compound & symmetry & case & functional & result \\
\hline
Cu$_{2}$AgY$_{5}$ & I4/mcm & - & DFT-PBEsol & density of states within about 0.4 eV of the Fermi level 1.191 states/eV per atom \\
InSiTe3 & P-31m & Co substituting for In, 1 in 6 & PBEsol+DMFT & largest lasting moment of a d shell in the paramagnet 0.043 μB; largest instantaneous moment of a d shell 1.312 μB \\